Simulation summary

| Compound | Functional | Result |
|---|---|---|
| B impurity occupying the Si site with 1 Ti, 1 Ge and 3 Si neighbours at the interface between Si0.5Ge0.5 and amorphous Ti0.50(Si,Ge)0.50 (plane 1, site 1, wide sample 9) | DFT (r2SCAN) | change in volume relative to the undoped structure -10.2 Å3; energy left over after taking out the dopant atom 0.00055 eV; unsigned residual change in volume following dopant removal 0.23 Å3 |
| oxygen on a monolayer of Ru on Rh on Ru(0001) at -1% strain | r2SCAN (VASP, free layers: 2, k points: 12, layers: 4) | adsorption energy of atomic oxygen at 1/4 monolayer coverage -3.00 eV; frequency of the oxygen vibration normal to the surface at 1/4 ML coverage 500 cm^-1 |
| O-covered Cu(111) under a strain of +2.7% | RPA (GPAW, free layers: 2, k points: 12, layers: 4) | adsorption energy of atomic oxygen at 1/4 monolayer coverage -1.56 eV; oxygen adsorption energy for the coverage step from 1/4 to 1/2 ML -0.25 eV |
| Mo Σ17(530) GB (form 2, loose-site vacancy + tight-site vacancy) | PET-MAD (a learned potential, relaxed ang: 6.5) | E_seg per defect -2.81 eV; grain boundary energy 1.789 J/m²; grain boundary expansion 0.172 Å |
| Si(0)–Si(+3)–O pathway for silicon migration at the interface of (110)-oriented silicon with SiO2 (structural model H, entry 17: Si–Si = 2.34 Å, Si–O–Si = 129°) under an applied strain of -3.0% | PET-MAD (a learned potential) | hop reaction energy (E_FS − E_IS) 0.01 eV |
| vacancy-containing (10-12) grain boundary in ruthenium (expanded site and compressed site both vacant) | DFT (r2SCAN) | grain boundary expansion 0.0941 Å; specific resistance 0.536 fΩ m² |
| Ge-site Ga impurity in an a-Ti0.50(Si,Ge)0.50 film contacting Si0.5Ge0.5 (site 1 of sample 13, coordination shell of 5 Ti and 1 Ge) | DFT (r2SCAN) | change in volume relative to the undoped structure -1.95 Å3; energy left over after taking out the dopant atom 0.00030 eV; unsigned residual change in volume following dopant removal 0.12 Å3 |
| (10-13) Ru GB with C solute occupying the substitutional site with more free volume | DFT (r2SCAN) | E_seg per defect 1.09 eV; grain boundary energy 1.58 J/m²; grain boundary expansion 0.975 Å; specific resistance 0.782 fΩ m² |